LAK on r2SCAN geometries predicts that an H atom (of a hydroxyl; nearest O at 0.970 and 1.91 Å; its O has Zn at 1.97 Å (which has 5 O), Zn at 2.07 Å (5 O), Zn at 2.09 Å (5 O)) at interstitial H (charge +1; as a hydroxyl; nearest metals Zn at 2.4 Å, Zn at 2.4 Å, Zn at 2.5 Å, Zn at 2.7 Å and In at 2.7 Å) in amorphous phase of In-Ga-Zn-O with 1:1:4 cation stoichiometry (remark: such values missed their lab check, which had only other elements; a learned potential made the glass) has a nuclear quadrupole coupling constant C_Q of ²H of 0.272 MHz and a quadrupolar asymmetry parameter η_Q of 0.02.
r2SCAN + one-dimensional multiphonon theory with HSE06 coupling gives N substituting for O (N_O) in anatase (TiO₂) (net magnetization 2 μB (q = +3), 1 μB (q = +2), metastable geometry for q = +2) (remark: one charge is never the lowest (negative U); such values missed their lab check badly, and real capture can be far faster) an electron capture cross section by direct multiphonon emission at 300 K for the defect in charge state +3 of 2.9e-14 cm².
DFT-HSE06 predicts that extra O atom at an interstitial site near the amorphous Al₂O₃/amorphous In₃GaZn₂O₈ interface (1.3 Å from interface 1 in a-Al₂O₃, bonded to 2 O for q = +2 and to 3 Al for q = -2) (remark: one site in one model; one charge is only metastable; the glass itself may hold the carrier; includes a wider rearrangement of the stack; not converged with the cell's size; its depth differs with its charge; this method missed its lab check; includes rebonding) has a mass-weighted structural difference between the equilibrium geometries in charge states +2 and +1 of 10.4 amu^½ Å.
DFT-r2SCAN gives Th diffusion along the Σ5 (001) twist grain boundary in fcc Ir (remark: this method missed its lab check) an energy difference between substitutional Th and the most stable state of Th there of 1.42 eV and a relative energy of the substitutional Th–vacancy pair on Ir sites, referenced to the most stable Th state there of 0.00 eV.
DFT-r2SCAN gives a pair made of Al substituting for Zr and C substituting for O (Al_Zr–C_O) in baddeleyite (ZrO₂) (charge +3, on the O site with 3 Zr at 2.05 to 2.16 Å, atom: Al with 4 O at 1.81 to 1.91 Å and 1 C at 1.94 Å, part of the defect) a ground-state Bader charge of Al of 2.46 e.
HSE06 ΔSCF predicts that a Si atom (bonded to 4 O at 1.61 to 1.63 Å; 3.0 Å from the defect's centre; 1.1 Å into the amorphous SiO2 from the SiO2/HfO2 interface nearest the channel's upper face) at an O vacancy (charge 0; 0.9 Å into the amorphous SiO2 from the SiO2/HfO2 interface nearest the channel's upper face) in a stack of HfO2/SiO2 on Si(001) (remark: atoms' shifts narrowly missed their lab check; one small model of the interface; includes a wider rearrangement of the stack; its carriers may lie in a trap of the stack's own; atoms move off their sites; a lower structure may be missing; the frozen core made Si's shifts 12% too large in test molecules; includes this model's interface dipole; not converged with the cell's size) has a Si 2p core-level binding-energy shift ΔE_B from the average peak position inside the pristine silicon of 3.68 eV.
LAK on r2SCAN geometries gives AlSb (F-43m) at a substitutional Si doping level of 2.7×10²⁰ cm⁻³ (Sb-site dopant fraction x = 1.56%) (periodically repeated neutral impurity, at the pure host's r2SCAN+rVV10 lattice constants, SOC not included) (remark: not checked against measurements) a free-hole count per dopant of 1.
DFT-PBEsol predicts that the band of the symmetric Si-C stretch of CH3 bonded to Si (one mode per cell) at the reacting site after the step O-H* + SiMe3Cl → O-SiMe3* + HCl on hydroxylated α-Al2O3(0001), with 15.3 bridging OH per nm² (1.4 nm² cell) (remark: the product may have lower forms) has an average length of the stretching bonds of 1.886 Å.
DFT-PBEsol predicts that the band of the rock of CH3 bonded to N (mixed with the antisymmetric N-C stretch of CH3 bonded to N; the 4th highest in wavenumber of 4 such; one mode per cell) at the reacting site before the step NMe2* → NMe* + CH3* (earlier: NMe2 is adsorbed alone) on bare Mo(110) (1.1 nm² cell) (remark: such values missed their lab check in r2SCAN+rVV10) has a harmonic frequency of 992 cm^-1.
DFT-r2SCAN gives an O atom (bonded to 3 Ga at 1.89 to 1.92 Å) in indium gallium oxide (amorphous, 1 In per 1 Ga) (pristine, quenched model 7) (remark: such values missed their lab check; a learned potential made the glass) a ¹⁷O C_Q of 6.31 MHz and a quadrupolar asymmetry parameter η_Q of 0.22.
PBEsol with a finer k-mesh on r2SCAN+rVV10 geometries predicts that a shorted metal-ferroelectric-metal structure of Pca2_1 HfO₂(111) with Ru(0001) as top and bottom electrodes (6 cation planes thick, hcp Ru strained to fit the film, abrupt single-domain model, polarization counted from cubic fluorite, with 1/2 O removed for each outermost cation at its top interface, at the top electrode) (remark: the same calculation in r2SCAN+rVV10 missed its lab check; includes any change in the interface's bonding) has a change in electron Schottky barrier height on polarization reversal (P away from minus toward the electrode) of 0.08 eV.
RPBE + harmonic transition-state theory on rescaled r2SCAN geometries and vibrations gives N hopping between interstitial positions in hexagonal Ti in P6₃/mmc (direction of maximum diffusivity, which lies in the (001) plane) (remark: the same calculation in r2SCAN missed its lab check on diffusivities) a log10 diffusivity (m²/s, T = 100 °C) of -36.5, a log10 diffusivity (m²/s, T = 400 °C) of -22.7, a log10 diffusivity (m²/s, T = 800 °C) of -16.3, an activation energy for diffusion from the Arrhenius slope at 400 °C of 2.29 eV and a log10 D_0 (D_0 in m²/s, T = 400 °C) of -5.6.
rev-vdW-DF2//r2SCAN+rVV10 gives the reaction In(SCH3)* + 2 F* → In vacancy + InF2(SCH3)(g) at a top In atom (originally bonded to 6 F) on (011̄2) surface of InF₃ (1.17 nm² slab cell) (remark: not checked against measurements) a desorption energy of the volatile etch product of 4.18 eV.
PBEsol on HSE06 geometries predicts that a pair made of Fe substituting for Ga and a Li interstitial defect (Fe_Ga–Liᵢ) in beta-Ga₂O₃ in C2/m (charge +1, spin 5/2, on the Ga site with 6 O at a mean 2.00 Å, about C1 symmetry, nucleus: Fe with 6 O at 1.94 to 2.15 Å, part of the defect and with the most spin) (remark: transition-metal guests' couplings missed their lab check; the orbital term is left out, and may be large) has an A_iso(⁵⁷Fe) of -16.3 MHz and an axial component T of the ⁵⁷Fe hyperfine tensor (A∥ = a_iso + 2T) of 0.18 MHz.
r2SCAN+rVV10 gives the band of the antisymmetric N-H stretch of weakly hydrogen-bonded NH2 bonded to Si (3 modes per cell) at the reacting site before the step N-H* + RuCp2 → N-Ru(C5H5)* + CpH on β-Si₃N₄(0001) (NH₂: 6.0 nm⁻², NH: 6.0 nm⁻²) (1.5 nm² per periodic cell) (remark: such values missed their lab check in r2SCAN+rVV10; rough for a hydrogen-bonded group) an anharmonic vibrational frequency in the Morse approximation of 3441 cm^-1.
DFT-r2SCAN gives an O atom (neighbours Ga at 1.89 Å (which has 4 O), Zn at 1.93 Å (4 O), In at 2.02 Å (4 O); 3.0 Å from the defect) at an O vacancy with one H 4.1 Å away (charge 0; as H on metal; the missing O was bonded to 2 In, 1 Ga and 1 Zn; the metals nearest to the vacant site are In at 1.9 Å, In at 2.1 Å, Zn at 2.2 Å, Ga at 3.3 Å and Ga at 3.4 Å) in a-InGaZnO₄ (remark: not checked against measurements; a learned potential made the glass; it may ionize in a larger cell; this form is never the stable one in HSE06) a ¹⁷O isotropic hfcc of -37.6 MHz, a ¹⁷O hyperfine principal value (smallest in magnitude) of -26.9 MHz, an intermediate-magnitude principal component of the oxygen-17 hyperfine interaction of -27.2 MHz and a ¹⁷O hyperfine tensor eigenvalue of greatest magnitude of -58.7 MHz.
HSE06 on r2SCAN+rVV10 geometries predicts that polar orthorhombic (Pca21) Hf0.5Zr0.5O2 with La on 6.25% of the cation sites, Gd on 6.25% of the cation sites and compensating vacancies on 3.12% of the O sites (stress-free, one quasi-random Hf14Zr14La2Gd2O62 cell, uniform polarization reversal with oxygen crossing the cation planes, through Pbcm) (remark: not checked against measurements) has a switching barrier E_b of 183.5 meV per formula unit.
binary-encounter-Bethe (BEB) theory on G0W0 levels//ωB97X-D3(BJ) predicts that gaseous AsH(OMe) (name: hydrido(methoxo)arsenic) (remark: not checked against measurements) has a σ_ion (total, electron impact, 70 eV) of 9.17 Å², a σ_ion (total, electron impact, 100 eV) of 8.83 Å², a σ_ion (total, electron impact, 200 eV) of 6.93 Å², a σ_ion (total, electron impact, 500 eV) of 4.03 Å² and a σ_ion (total, electron impact, 1000 eV) of 2.43 Å².
binary-encounter-Bethe (BEB) theory on G0W0 levels//ωB97X-D3(BJ) predicts that gaseous GeFBr (name: bromofluorogermylene) (remark: not checked against measurements) has a σ_ion (total, electron impact, 100 eV) of 8.23 Å², a σ_ion (total, electron impact, 200 eV) of 6.43 Å², a σ_ion (total, electron impact, 500 eV) of 3.75 Å² and a σ_ion (total, electron impact, 1000 eV) of 2.27 Å².
HISS predicts that Ta substituting for Cd (Ta_Cd) in zinc-blende CdTe in F4̄3m (total magnetic moment 0 μB for q = +3 and 1 μB for q = +2) (remark: this method missed its lab check) has a (3+/2+) defect level above the top of the valence band of 0.17 eV and a (3+/2+) defect level below the bottom of the conduction band of 1.68 eV.
RPBE gives hexagonal CdS in P6₃mc (wurtzite, (0001)[11̄00] shear, all other stress components relaxed) (remark: not checked against measurements) a shear strain (engineering) at peak stress of 31.5 %.
ωB97M-V/SMD//B3LYP-D4 with 12 explicit outer waters gives the aqueous species TeO(C₂H₃O₂)₂(OH)₃⁻ (octahedral, singlet, ligand bound by 2 carboxyl O; ligand, in any protonation state: acetate) a net intrinsic atomic orbital charge of the outer-sphere water molecules of -0.32 e.
RPBE predicts that diffusion of the pair of substitutional Ag and a vacancy on Si sites along the (211) twin boundary in C11b WSi2 (remark: not checked against measurements) has a migration barrier along [12̄0] of 1.92 eV, a migration barrier along [215̄] of 1.92 eV and a minimum migration barrier over directions, relative to the bulk value of 1.20 eV.
DFT-r2SCAN predicts that a Si dangling bond (backed by three O) near the interface of SiO2 on Si(001) (model 2) (2.6 Å into the amorphous SiO2 from interface 1, total charge 0, reaction: Si• + HF → Si-F + H) (remark: one path at one site in one model; not checked against measurements) has a ΔE(∞), reactants and products each at infinite separation of -1.11 eV.
HSE06-D3//r2SCAN+rVV10 gives atomic N adsorbed on bare 4H-SiC(11-20) (coverage 0.93 per nm²) (remark: the same calculation in r2SCAN+rVV10 missed its lab check; a bond of the surface opens) a ΔE_ads (negative means binding) of -4.47 eV and an adsorption energy relative to ½ N₂ of 0.44 eV.
PBEsol on HSE06 geometries predicts that Nb on Hf's site next to interstitial H in monoclinic HfO2 in P21/c (charge -1, spin 1/2, about C1 symmetry, nucleus: H with 1 Nb at 1.76 Å and 1 Hf at 2.26 Å, part of the defect, 1.76 Å from the atom with the most spin) has a ¹H isotropic hyperfine coupling constant of -29.4 MHz, a ¹H dipolar hyperfine coupling T (A∥ = a_iso + 2T) of 7.85 MHz and a N↑ − N↓ in the atom's Voronoi cell of 0.000 electrons.
DFT-r2SCAN predicts that a pair made of Sc substituting for Hf and an O monovacancy (Sc_Hf–V_O) in ordered Hf₀.₅Zr₀.₅O₂ in Pc (O site, CN = 2 Hf + 1 Zr, ⟨d⟩ = 2.11 Å, M = 1 μB (q = 0) and 0 μB (q = -1), metastable geometry for q = -1) (remark: such barriers missed their lab check, and real ones can be far lower) has a ΔE_b for electron capture, q = 0 (classical, from potential energy curves along the configuration coordinate) of 0.00 eV and a Marcus barrier for electron capture in charge state 0 of 0.00 eV.
PBE0-D3(BJ)/SMD//B3LYP-D4 predicts that the aqueous oxidation of the Si(OH)-Si back bond at a corner site of an H-capped Si10 cluster modelling silicon (111), by ClO⁻ (extra explicit H2O: 3, etchant: 1 mol/L, mechanism: one-step oxidation) (remark: this method missed its lab check; the change with temperature is unreliable; only the oxidant's O transfer was searched, and its Cl transfer may be much faster) has a log10(k_Eyring/s⁻¹) per bond at 80 °C with 1 mol/L etchant of 4.8.
harmonic transition-state theory on RPBE//rev-vdW-DF2 predicts that the Al(C₂H₅)₃* → Al(C₂H₅)₂* + C₂H₅* step on a mixed Al/Sc-terminated Al₃Sc(111) slab carrying 3.4 co-adsorbed N(CH₃)₂ per nm² (slab cell with a surface area of 1.16 nm²) (remark: the layer rearranges into a higher form than its reference, and a lower one may exist; may be too fast, as any rise to the separated fragments isn't counted; the reactant is unbound in this method, so this means little) has a log10 of the rate constant of the forward reaction in s⁻¹ at 200 °C of -16.0, a log10 of the rate constant of the forward reaction in s⁻¹ at 300 °C of -11.6 and a log10 of the rate constant of the forward reaction in s⁻¹ at 400 °C of -8.4.
CCSD(T)//ωB97X-D3(BJ) predicts that the gas-phase ion-pair formation e⁻ + RuCpEt → RuCp⁺ + C2H5⁻ + e⁻ (remark: not checked against measurements; some of this molecule's thresholds have a large triples correction) has a reaction threshold energy from thermochemistry at 0 K of 9.18 eV.
RPBE + transition-state theory with a kT/h prefactor predicts that a threefold-coordinated As with a dangling bond (bonded to one Al, one Ga and one In) near the interface of Al₂O₃ on As-terminated (001) In₀.₅Ga₀.₅As (1.1 Å into the In0.5Ga0.5As from interface 1, the upper As-terminated (001) face of In0.5Ga0.5As against Al2O3, total charge 0, reaction: among the atoms of As-H + HF, a step that breaks As-H, Al-O and F-H and forms As-As, O-Al, O-Al, Al-O, Al-O and H-H) (remark: one path at one site in one model; a more direct path may be much lower; an end point may not be fully relaxed; may include a change elsewhere in the stack; no saddle lies above both ends; not checked against measurements) has a zero-point-corrected log10 of the reverse reaction rate in s⁻¹ at 125 °C of -6.8 and a zero-point-corrected log10 of the reverse reaction rate in s⁻¹ at 400 °C of 1.5.
r2SCAN ΔSCF on r2SCAN+rVV10 geometries predicts that a C atom (in C9H24N3Zr; bonded to 3 H and N; one of 3 alike) of the adsorbed product of the step O-H* + Zr(NEtMe)4 → O-Zr(NEtMe)3* + HNEtMe on a-Ta₂O₅ with OH coverage of 4.7 nm⁻² (areal coverage of 0.79 per square nanometer) (remark: not checked against measurements; one small patch, and a learned potential made the glass; the surface is metastable, as it has a lower form; the product may have lower forms) has a C 1s BE shift relative to the average over 4 C atoms with 3 H and one N neighbor in free Zr(NEtMe)4 molecules of -0.56 eV, an initial-state part of the C 1s shift (relative to C bonded to 3 H and N in gaseous Zr(NEtMe)4, a mean over 4 such atoms) of 0.15 eV and a final-state (screening) part of the C 1s shift (relative to C bonded to 3 H and N in gaseous Zr(NEtMe)4, a mean over 4 such atoms) of -0.71 eV.